DFT results

When Fe2CoIn [P4/mmm] is calculated with PBE, the net magnetic moment is 1.6 μB/atom.

We ran HSE06@PBE on a sheet of AgInI2 (-0.8% uniaxial strain along a shortest lattice vector) and found that its computed smallest direct gap is 2.844 eV.

When ordered Zn0.75Cd0.25Te [P6_3mc, No. 186] is calculated with PBEsol, the formation energy is -0.4 eV/atom.

When RhSi [P2_1/c, No. 14] (-3.6% [001] uniaxial strain, lateral dimensions fixed) is calculated with PBEsol, the computed band gap is 0.0 eV.